[r²SCAN+rVV10 shifted to the HSE06 gap] GdInTeSe (R3m): ordinary index no at 589 nm (E ⊥ c) = 3.71, nc(589 nm) = 4.00
[DFT-r2SCAN] Ra₂Cu₃O₄Cl₂ (I4/mmm, No. 139): density of states at the Fermi energy including spin-orbit interaction = 0.14 per eV per atom
[DFT-r2SCAN] La₂ThRe₂N₆ (I4/mmm, No. 139): bare conduction-electron plasma energy Ep = 4.63 eV, lowest bare plasma energy over all polarisations = 1.09 eV, lowest volume plasmon energy Ep = 14.29 eV, solar absorptance of an opaque sample = 54 %, T_vis of a 10 nm film = 58 %, hyperbolic bandwidth = 0.76 eV
[DFT-r2SCAN] Co₃Ga₃Ge (R3̄m, No. 166): C11 = 286 GPa, C12 = 118 GPa, C13 = 95.0 GPa, C33 = 283 GPa, C44 = 66.5 GPa, C14 = 21.2 GPa
[DFT-r2SCAN] ScZrTiAl (P4/nmm, No. 129): occupation n_3p per Al atom = 2.5, mean energy of the filled aluminum 3p states measured from the Fermi level = -2.24 eV
[DFT-r2SCAN] Nb₃CS₃ (P2₁/m, No. 11): incompressibility = 105 GPa
[DFT-r2SCAN] La₂Rh₃Si₅ (Ibam, No. 72): absorption cross section per unit volume of a small sphere in water from 400 to 700 nm = 15 μm²/μm³, absorption cross section per unit volume of a small sphere in water from 700 to 1350 nm = 7.2 μm²/μm³
[DFT-r2SCAN] Sc₄VRu₅ (P4/mmm, No. 123): incompressibility = 171 GPa
[r²SCAN+U] Ba₃U₂NpO₉ (C2/m, No. 12): volume = 17.4 Å³ per atom
[DFT-r2SCAN] Sr2Rh2Ir (Immm): formation enthalpy = -0.27 eV atom⁻¹
[r²SCAN+U] Li2CoF4 (C2/m): spacing between the uppermost valence band and the next one of like spin = 0.06 eV
[r²SCAN+rVV10] CsSnBr₃ (P4/mbm, No. 127): formation enthalpy = -1.35 eV atom⁻¹
[DFT-r2SCAN] Cm(SO₄)F (Pnma, No. 62): formation enthalpy = -2.62 eV atom⁻¹
[DFT-r2SCAN] Y₂NiN₂ (I4/mmm, No. 139): CIELAB lightness = 58, CIELAB a* = 2, b* coordinate in CIELAB colour space = 0.00, CIELAB chroma C* = 2
[DFT-r2SCAN] Ba₂TaVS₆ (C2/m, No. 12): pressure derivative of the band gap = -44.6 meV/GPa, computed volume deformation potential of the band gap aV = 2.59 eV, computed volume deformation potential of the minimum direct band gap = 2.16 eV, log-log slope of magnetic moment versus volume = 0.63, bulk modulus −V(∂P/∂V) = 58.1 GPa
[r²SCAN+U] CuPtO₂ (Pmmm, No. 47): plasma energy = 3.64 eV, √⟨v_F²⟩ = 4.23 ×10⁵ m/s, bulk resistivity × electron mean free path = 17.7 ×10⁻¹⁶ Ω m², min. plasma freq. = 1.52 eV, ħω_p (max) = 5.59 eV, ρλ product along the best axis = 9.32 ×10⁻¹⁶ Ω m²
[r²SCAN+rVV10] C₁₀H₁₃N₃O₃ (P2₁, No. 4): volume = 8.5 Å³ per atom
[DFT-r2SCAN] CaCoGa₃ (C2/m, No. 12): log-log slope of magnetic moment versus volume = 2.83, bulk modulus −V(∂P/∂V) = 80.0 GPa
[DFT-r2SCAN] Sc₄CoRh₃ (Pmmm, No. 47): DOS at the Fermi level = 0.29 per eV per atom
[r²SCAN+rVV10] AgSnSbSe₃ (P2₁/m, No. 11): energy separation ΔE to the next valence band = 0.40 eV
[DFT-r2SCAN] Mn2Au3Zn (Cmmm): formation enthalpy = -0.30 eV atom⁻¹
[DFT-r2SCAN] Mo₃Ni₂Pt₄ (C2/m, No. 12): Mo-4d N(EF) per eV per Mo atom = 1.14, Ni-3d N(EF) per eV per Ni atom = 0.81, Pt-5d N(EF) per eV per Pt atom = 0.43
[DFT-r2SCAN] Y₂Ir₁₂P₇ (P3̄, No. 147): formation enthalpy = -0.74 eV atom⁻¹
[r²SCAN+rVV10] Cs₃Cu₂I₅ (Pnma, No. 62): energy separation ΔE to the next valence band = 0.00 eV